With r²SCAN, we obtain for As2 Ca2 Mg2 O1 (I4/mmm, no. 139) an electron band mass of 0.25 m_0.
With r²SCAN, we obtain for Au1 Si1 Y2 (Amm2, no. 38) a bulk elastic modulus of 89 GPa.
Calculations on P2 S7 Sc1 Tl1 (C2, no. 5) with r²SCAN+rVV10 yield a linear pressure coefficient of E_g of -50.1 meV/GPa, a theoretical ∂E_g/∂(ln V) of 1.23 eV, a theoretical direct-gap volume deformation potential a_V of 0.84 eV and a bulk modulus of elasticity of 24.6 GPa.
With r²SCAN, we obtain for α-terbium(III) sulfide (remark: 4f levels left out) a linear pressure coefficient of E_g of -26.8 meV/GPa, a theoretical ∂E_g/∂(ln V) of 2.31 eV, a theoretical direct-gap volume deformation potential a_V of 2.53 eV and a bulk modulus of elasticity of 86.0 GPa.
Calculations on Ba4 O9 Ta2 (P63/m, no. 176) with r²SCAN yield a K/G of 2.37, a longitudinal wave velocity of 4.42 km/s, a transverse elastic wave velocity v_t of 2.30 km/s, an average sound velocity of 2.57 km/s, a Θ_D of 293 K and a κ_min of 0.74 W/(m·K).
With r²SCAN+rVV10, we obtain for I1 Mn1 Te1 (Pmmn, no. 59) a D(E_F) with spin-orbit interaction of 0.52 per eV per atom.
With r²SCAN+U shifted to the HSE06 gap, we obtain for K1 Mn4 O12 P3 (Pnma, no. 62) a refractive index for 589 nm light polarised parallel to the a-axis of 1.66, a refractive index at 589 nm for light polarized along b of 1.67 and an index of refraction along c at a wavelength of 589 nm of 1.66.
With r²SCAN, we obtain for Ag3 Ca2 Mg1 (P-3m1, no. 164) a silver 4d occupation number per atom of 9.9 and an occupied Ag 4d band centre relative to E_F of -5.08 eV.
With r²SCAN, we obtain for Ga2 Ni1 Rh3 (P4/mmm, no. 123) a cell volume per atom of 13.2 A^3/atom.
With r²SCAN+rVV10, we obtain for Ag1 Br6 Mg2 Na1 (C2/c, no. 15) an EFG V_zz (Mg) of -0.85 ×10²¹ V/m², an electric field gradient asymmetry η at the magnesium nucleus of 0.67, an absolute value of eQV_zz/h at the magnesium nucleus of 4.08 MHz and a Mg NQR frequency ν_NQR (highest line) of 1.14 MHz.
With r²SCAN, we obtain for RaSrYNbO6 (C2/c) a Nb–O nearest-neighbor distance of 1.99 Å, an Y–O nearest-neighbor distance of 2.24 Å, a Sr–O nearest-neighbor distance of 2.64 Å and a Ra–O nearest-neighbor distance of 2.87 Å.
Calculations on Ho(CO3)(OH) (P212121) with r²SCAN yield an electron effective mass along c of 5.6 m_0, an effective electron mass in the a direction of 6.3 m_0 and a b-axis electron effective mass of 6.7 m_0.